the 180° domain wall on the (11-20) plane in wurtzite Al0.417Ga0.583N (the armchair inversion boundary, one random arrangement of 240 sites) was studied in r2SCAN+rVV10 (remark: not checked against measurements), where its wall energy equals 360 mJ/m² and its average Peierls-type barrier for one-step motion of a flat domain wall equals 333 mJ/m².

Within r2SCAN on r2SCAN+rVV10 geometries, the 180° domain wall on the (11-20) plane in wurtzite Al0.917Mg0.042Zr0.042N (the armchair inversion boundary, one random arrangement of 240 sites) (remark: not checked against measurements) is found to have a wall energy of 257 mJ/m² and an average Peierls-type barrier for one-step motion of a flat domain wall of 287 mJ/m².